{"compound": "WSe2 (0001) on InGaN2 (010) [wurtzite (10-10)]", "method": "r2SCAN+rVV10 with HSE06 band edges", "hole barrier from WSe2 into InGaN2 [eV]": 0.26, "electron barrier from InGaN2 into WSe2 [eV]": 0.08}
{"compound": "ZnO (10-10) on CaWO4 (101)", "method": "r2SCAN+rVV10 with HSE06 band edges", "hole barrier from ZnO into CaWO4 [eV]": 1.12, "electron barrier from CaWO4 into ZnO [eV]": -1.94}
{"compound": "Si (111) on BAs (110)", "method": "r2SCAN+rVV10 with HSE06 band edges", "hole barrier from Si into BAs [eV]": 0.16, "electron barrier from BAs into Si [eV]": -0.48}
{"compound": "SiO2 (001) [P41212] on NaErS2 (10-14)", "method": "r2SCAN+rVV10 with HSE06 band edges", "remark": "4f levels left out", "hole barrier from SiO2 into NaErS2 [eV]": -3.70, "electron barrier from NaErS2 into SiO2 [eV]": 0.72}